First-principles data

Task: estimate the HSE06 + spin-orbit coupling result for the InGaAs (25% In)/In0.6875Al0.1875Ga0.125P interface on In0.25Ga0.75As(001).
Answer: electron barrier from In0.25Ga0.75As into In0.6875Al0.1875Ga0.125P 0.459 eV, hole barrier from In0.25Ga0.75As into In0.6875Al0.1875Ga0.125P 0.562 eV, computed band gap of In0.25Ga0.75As 0.883 eV and computed band gap of In0.6875Al0.1875Ga0.125P 1.90 eV

Task: estimate the HSE06 + spin-orbit coupling result for the ZnCdTe (56.25% Zn)/Zn0.5625Cd0.3125Mg0.125Te interface on Zn0.625Cd0.375Te(001).
Answer: electron barrier from Zn0.5625Cd0.4375Te into Zn0.5625Cd0.3125Mg0.125Te 0.0921 eV, hole barrier from Zn0.5625Cd0.4375Te into Zn0.5625Cd0.3125Mg0.125Te 0.0930 eV, computed band gap of Zn0.5625Cd0.4375Te 1.59 eV and computed band gap of Zn0.5625Cd0.3125Mg0.125Te 1.77 eV

Task: estimate the HSE06 + spin-orbit coupling result for the In0.0625Ga0.9375As0.5625Sb0.4375/Al0.6875Ga0.3125As0.5625Sb0.4375 interface on InP(001).
Answer: electron barrier from In0.0625Ga0.9375As0.5625Sb0.4375 into Al0.6875Ga0.3125As0.5625Sb0.4375 0.542 eV, hole barrier from In0.0625Ga0.9375As0.5625Sb0.4375 into Al0.6875Ga0.3125As0.5625Sb0.4375 0.336 eV, computed band gap of In0.0625Ga0.9375As0.5625Sb0.4375 0.648 eV and computed band gap of Al0.6875Ga0.3125As0.5625Sb0.4375 1.53 eV

Q: What does HSE06 + spin-orbit coupling give for InAs/In0.375Al0.625P0.375Sb0.625 on InP(001)?
A: The electron barrier from InAs into In0.375Al0.625P0.375Sb0.625 is 1.10 eV, the hole barrier from InAs into In0.375Al0.625P0.375Sb0.625 is -0.161 eV, the computed band gap of InAs is 0.319 eV and the computed band gap of In0.375Al0.625P0.375Sb0.625 is 1.26 eV.

Q: What does HSE06 + spin-orbit coupling give for the InAlAs (87.5% In)/In0.25Al0.75As0.1875Sb0.8125 interface on In0.875Al0.125As(001)?
A: The electron barrier from In0.875Al0.125As into In0.25Al0.75As0.1875Sb0.8125 is 1.12 eV, the hole barrier from In0.875Al0.125As into In0.25Al0.75As0.1875Sb0.8125 is -0.395 eV, the computed band gap of In0.875Al0.125As is 0.567 eV and the computed band gap of In0.25Al0.75As0.1875Sb0.8125 is 1.30 eV.

Q: What does HSE06 + spin-orbit coupling give for the GaAsSb (62.5% Sb)/InAlAs (25% In) interface on In0.235Ga0.765As(001)?
A: The electron barrier from GaAs0.375Sb0.625 into In0.25Al0.75As is 0.132 eV, the hole barrier from GaAs0.375Sb0.625 into In0.25Al0.75As is 1.08 eV, the computed band gap of GaAs0.375Sb0.625 is 0.721 eV and the computed band gap of In0.25Al0.75As is 1.93 eV.

Q: What does HSE06 + spin-orbit coupling give for the GaAsSb (12.5% Sb)/InAlP (43.75% In) interface on GaAs(001)?
A: The electron barrier from GaAs0.875Sb0.125 into In0.4375Al0.5625P is 0.102 eV, the hole barrier from GaAs0.875Sb0.125 into In0.4375Al0.5625P is 1.02 eV, the computed band gap of GaAs0.875Sb0.125 is 1.06 eV and the computed band gap of In0.4375Al0.5625P is 2.18 eV.

Q: What does HSE06 + spin-orbit coupling give for the InGaAs (62.5% In)/InGaAs (31.25% In) interface on In0.375Al0.625As(001)?
A: The electron barrier from In0.625Ga0.375As into In0.3125Ga0.6875As is 0.107 eV, the hole barrier from In0.625Ga0.375As into In0.3125Ga0.6875As is 0.0546 eV, the computed band gap of In0.625Ga0.375As is 0.557 eV and the computed band gap of In0.3125Ga0.6875As is 0.719 eV.

Q: What does HSE06 + spin-orbit coupling give for InAs/GaAs0.5Sb0.5 on InP(001)?
A: The electron barrier from InAs into GaAs0.5Sb0.5 is 0.640 eV, the hole barrier from InAs into GaAs0.5Sb0.5 is -0.217 eV, the computed band gap of InAs is 0.319 eV and the computed band gap of GaAs0.5Sb0.5 is 0.741 eV.

Task: estimate the HSE06 + spin-orbit coupling result for the InGaAs (68.75% In)/In0.75Ga0.25As0.5P0.5 interface on In0.75Al0.25As(001).
Answer: electron barrier from In0.6875Ga0.3125As into In0.75Ga0.25As0.5P0.5 0.231 eV, hole barrier from In0.6875Ga0.3125As into In0.75Ga0.25As0.5P0.5 0.150 eV, computed band gap of In0.6875Ga0.3125As 0.405 eV and computed band gap of In0.75Ga0.25As0.5P0.5 0.786 eV

Q: What does HSE06 + spin-orbit coupling give for the Al0.625Ga0.375As0.875Sb0.125/InGaP (50% In) interface on GaAs(001)?
A: The electron barrier from Al0.625Ga0.375As0.875Sb0.125 into In0.5Ga0.5P is -0.111 eV, the hole barrier from Al0.625Ga0.375As0.875Sb0.125 into In0.5Ga0.5P is 0.438 eV, the computed band gap of Al0.625Ga0.375As0.875Sb0.125 is 1.61 eV and the computed band gap of In0.5Ga0.5P is 1.94 eV.

Task: estimate the HSE06 + spin-orbit coupling result for Hg0.6875Cd0.3125Te/Hg0.375Cd0.625Se0.25Te0.75 on CdTe(001).
Answer: electron barrier from Hg0.6875Cd0.3125Te into Hg0.375Cd0.625Se0.25Te0.75 0.178 eV, hole barrier from Hg0.6875Cd0.3125Te into Hg0.375Cd0.625Se0.25Te0.75 0.189 eV, computed band gap of Hg0.6875Cd0.3125Te 0.105 eV and computed band gap of Hg0.375Cd0.625Se0.25Te0.75 0.472 eV

Q: What does HSE06 + spin-orbit coupling give for the InGaAs (87.5% In)/In0.3125Al0.625Ga0.0625As0.5Sb0.5 interface on In0.375Al0.625As(001)?
A: The electron barrier from In0.875Ga0.125As into In0.3125Al0.625Ga0.0625As0.5Sb0.5 is 1.10 eV, the hole barrier from In0.875Ga0.125As into In0.3125Al0.625Ga0.0625As0.5Sb0.5 is -0.177 eV, the computed band gap of In0.875Ga0.125As is 0.376 eV and the computed band gap of In0.3125Al0.625Ga0.0625As0.5Sb0.5 is 1.29 eV.

Task: estimate the HSE06 + spin-orbit coupling result for InAs/Al0.625Ga0.375As0.5Sb0.5 on InP(110).
Answer: electron barrier from InAs into Al0.625Ga0.375As0.5Sb0.5 1.07 eV, hole barrier from InAs into Al0.625Ga0.375As0.5Sb0.5 0.0808 eV, computed band gap of InAs 0.375 eV and computed band gap of Al0.625Ga0.375As0.5Sb0.5 1.52 eV

Task: estimate the HSE06 + spin-orbit coupling result for the Al0.0625Ga0.9375As0.5Sb0.5/InAlAs (6.25% In) interface on InP(001).
Answer: electron barrier from Al0.0625Ga0.9375As0.5Sb0.5 into In0.0625Al0.9375As 0.0887 eV, hole barrier from Al0.0625Ga0.9375As0.5Sb0.5 into In0.0625Al0.9375As 0.747 eV, computed band gap of Al0.0625Ga0.9375As0.5Sb0.5 0.824 eV and computed band gap of In0.0625Al0.9375As 1.66 eV

Task: estimate the HSE06 + spin-orbit coupling result for the InGaAs (25% In)/AlP interface on GaAs0.55P0.45(110).
Answer: electron barrier from In0.25Ga0.75As into AlP -0.138 eV, hole barrier from In0.25Ga0.75As into AlP 1.29 eV, computed band gap of In0.25Ga0.75As 1.00 eV and computed band gap of AlP 2.15 eV

Task: estimate the HSE06 + spin-orbit coupling result for the InGaAs (75% In)/In0.25Al0.6875Ga0.0625As0.5625Sb0.4375 interface on InP(001).
Answer: electron barrier from In0.75Ga0.25As into In0.25Al0.6875Ga0.0625As0.5625Sb0.4375 1.10 eV, hole barrier from In0.75Ga0.25As into In0.25Al0.6875Ga0.0625As0.5625Sb0.4375 -0.0811 eV, computed band gap of In0.75Ga0.25As 0.448 eV and computed band gap of In0.25Al0.6875Ga0.0625As0.5625Sb0.4375 1.46 eV

Task: estimate the HSE06 + spin-orbit coupling result for In0.25Ga0.75As0.3125Sb0.6875/Al0.6875Ga0.3125Sb on InAs(001).
Answer: electron barrier from In0.25Ga0.75As0.3125Sb0.6875 into Al0.6875Ga0.3125Sb 0.791 eV, hole barrier from In0.25Ga0.75As0.3125Sb0.6875 into Al0.6875Ga0.3125Sb 0.171 eV, computed band gap of In0.25Ga0.75As0.3125Sb0.6875 0.336 eV and computed band gap of Al0.6875Ga0.3125Sb 1.30 eV

Q: What does HSE06 + spin-orbit coupling give for the GaAsSb (12.5% Sb)/InAlP (50% In) interface on GaAs(001)?
A: The electron barrier from GaAs0.875Sb0.125 into In0.5Al0.5P is 0.172 eV, the hole barrier from GaAs0.875Sb0.125 into In0.5Al0.5P is 0.971 eV, the computed band gap of GaAs0.875Sb0.125 is 1.06 eV and the computed band gap of In0.5Al0.5P is 2.20 eV.

Q: What does HSE06 + spin-orbit coupling give for the GaAsSb (31.25% Sb)/InGaAs (50% In) interface on In0.25Al0.75As(001)?
A: The electron barrier from GaAs0.6875Sb0.3125 into In0.5Ga0.5As is -0.357 eV, the hole barrier from GaAs0.6875Sb0.3125 into In0.5Ga0.5As is 0.249 eV, the computed band gap of GaAs0.6875Sb0.3125 is 0.834 eV and the computed band gap of In0.5Ga0.5As is 0.727 eV.

Task: estimate the HSE06 + spin-orbit coupling result for the GaAsSb (50% Sb)/InAlAs (12.5% In) interface on In0.21Ga0.79As(001).
Answer: electron barrier from GaAs0.5Sb0.5 into In0.125Al0.875As 0.0578 eV, hole barrier from GaAs0.5Sb0.5 into In0.125Al0.875As 1.02 eV, computed band gap of GaAs0.5Sb0.5 0.833 eV and computed band gap of In0.125Al0.875As 1.91 eV

Q: What does HSE06 + spin-orbit coupling give for the GaSb/InAlAs (6.25% In) interface on In0.555Ga0.445As(001)?
A: The electron barrier from GaSb into In0.0625Al0.9375As is -0.245 eV, the hole barrier from GaSb into In0.0625Al0.9375As is 1.24 eV, the computed band gap of GaSb is 0.653 eV and the computed band gap of In0.0625Al0.9375As is 1.65 eV.

Task: estimate the HSE06 + spin-orbit coupling result for In0.75Ga0.25As0.4375P0.5625/In0.8125Al0.1875As0.9375P0.0625 on InP(001).
Answer: electron barrier from In0.75Ga0.25As0.4375P0.5625 into In0.8125Al0.1875As0.9375P0.0625 -0.0281 eV, hole barrier from In0.75Ga0.25As0.4375P0.5625 into In0.8125Al0.1875As0.9375P0.0625 -0.170 eV, computed band gap of In0.75Ga0.25As0.4375P0.5625 0.999 eV and computed band gap of In0.8125Al0.1875As0.9375P0.0625 0.801 eV

Task: estimate the HSE06 + spin-orbit coupling result for the InGaSb (31.25% In)/AlAsSb (87.5% Sb) interface on In0.125Al0.875Sb(001).
Answer: electron barrier from In0.3125Ga0.6875Sb into AlAs0.125Sb0.875 0.567 eV, hole barrier from In0.3125Ga0.6875Sb into AlAs0.125Sb0.875 0.470 eV, computed band gap of In0.3125Ga0.6875Sb 0.299 eV and computed band gap of AlAs0.125Sb0.875 1.34 eV